Simulation summary

monoclinic In8S3Se2Te3 (Cm), neutral V_Se (site 1 of 2), supercell size: 48 atoms, reference: pure elements; r²SCAN+SOC (remark: doubtful: it includes the strain energy of another functional's geometry); defect formation enthalpy ΔHf 1.02 eV
rhombohedral Ni3VZr2 (R-3m), neutral Zr_V, supercell size: 24 atoms, reference: pure elements; r2SCAN; defect formation enthalpy ΔHf 0.51 eV
monoclinic scandium tantalate (ScTaO4) (P2/m), neutral V_Sc, supercell size: 24 atoms, reference: pure elements; r²SCAN+rVV10; defect formation enthalpy ΔHf 14.47 eV
MgY3Sc3Se8 (R-3m), neutral H interstitial, 30-atom cell, from the pure elements; HSE06 (remark: doubtful: it includes the strain energy of another functional's geometry); defect formation enthalpy ΔHf 0.22 eV
Ca2LaSe3 (P-3m1), neutral Se interstitial, 24-atom cell, from the pure elements; PBEsol; defect formation enthalpy ΔHf 1.43 eV
tetragonal AgHfZr4 (P4/mmm), neutral V_Zr (next to 4 Ag and 8 Zr), supercell size: 24 atoms, reference: pure elements; r²SCAN+rVV10+SOC; defect formation enthalpy ΔHf 2.42 eV
tetragonal AuCu3Sn4Sr2 (P-4m2), neutral V_Sn (site 1 of 3), supercell size: 30 atoms, reference: pure elements; HSE06 (remark: doubtful: it includes the strain energy of another functional's geometry); defect formation enthalpy ΔHf 1.09 eV
Sr2MgZnBi4 (C2), neutral Mg vacancy, 32-atom cell, from the pure elements; HSE06 (remark: doubtful: it includes the strain energy of another functional's geometry); defect formation enthalpy ΔHf 1.51 eV
ZrVNi (Amm2), neutral V-on-Ni antisite (next to 2 Ni, 4 V and 6 Zr), 36-atom cell, from the pure elements; HSE06 (remark: doubtful: it includes the strain energy of another functional's geometry); defect formation enthalpy ΔHf 0.50 eV
monoclinic AgAu3Cu2Sn2 (Pm), neutral V_Cu (next to 1 Ag, 3 Au, 2 Cu and 4 Sn), supercell size: 32 atoms, reference: pure elements; PBEsol; defect formation enthalpy ΔHf 0.32 eV
α-cristobalite BeF2 (P41212), neutral F interstitial, 48-atom cell, Be-rich; PBEsol; defect formation enthalpy ΔHf 6.44 eV
monoclinic AlAs2Ga3P2 (Pm), neutral V_Ga (site 1 of 3), supercell size: 32 atoms, reference: pure elements; SevenNet-l3i5 (machine-learned potential); defect formation enthalpy ΔHf 2.88 eV
rhombohedral CaHf4S8 (R-3m), neutral V_Hf (site 1 of 2), supercell size: 26 atoms, reference: pure elements; r2SCAN; defect formation enthalpy ΔHf 4.81 eV
monoclinic GaTe5Y6 (C2/m), neutral V_Y (site 2 of 2), supercell size: 36 atoms, reference: pure elements; r2SCAN; defect formation enthalpy ΔHf 1.60 eV
monoclinic Ag2AlTe3 (Cc), neutral Ag_Al, supercell size: 36 atoms, reference: pure elements; PET-OMAD-S (machine-learned potential); defect formation enthalpy ΔHf 1.82 eV
Ge4Si3 (Cm), neutral Si vacancy (site 4 of 6), 42-atom cell, Ge-rich; PET-OMAD-S (machine-learned potential) (remark: doubtful: a label or description may not fit the structure that was computed); defect formation enthalpy ΔHf 2.39 eV